First-principles data

When Ni₂AsTe(101̄1) [P6̄m2] (slab: large) is calculated with r²SCAN, the meta-GGA (r2SCAN) adsorption energy for *F is -0.06 eV.
We ran r²SCAN on ScVRu₂ [Fm3̄m] and found that its Raman shift of the strongest line above 50 cm⁻¹ is 217 cm^-1 and its maximum phonon frequency ω_max at the Gamma point (no NAC) is 296 cm^-1.
We ran HSE06 on SrO₂ [I4/mmm] and found that its calculated electronic band gap is 4.59 eV.
We ran r2SCAN+rVV10 on the point defect V_Ag⁰ in AgIn₃Se₅ [Cm] (Ag-rich regime) and found that its E_form is 0.00 eV.
When Sr₅NiPd₂Zn₂ [Pnma] is calculated with r²SCAN, the theoretical density is 4.89 g/cm³, the cohesion energy is 2.83 eV atom⁻¹ and the DOS at the Fermi level is 0.53 per eV per atom.
We ran r²SCAN on PtCd₄ [Im3̄m] and found that its mean atomic volume is 24.1 Å^3/atom.
When KSnP [P63mc] is calculated with r²SCAN, the mean atomic volume is 29.9 Å^3/atom.
We ran r2SCAN+rVV10 on Ca₂Cd₂As₂Se [R3̄m] and found that its incompressibility is 56 GPa.